First-principles data

r2SCAN meta-GGA run on (0001)-oriented Pt3IrSb8 surface in R-3, rhombohedral, film thickness 3.7 Å finished: computed band gap = 0.00 eV
HSE06 hybrid DFT run on Sn2Ir2Ba in Fddd, orthorhombic finished: computed band gap = 0.00 eV